Computed values

Task: estimate the DFT (r2SCAN) result for cubic triberyllium dinitride (Be$_{3}$N$_{2}$) [Ia$\bar{3}$].
Answer: modulus of rigidity (G) 201 GPa and elastic modulus (E) 465 GPa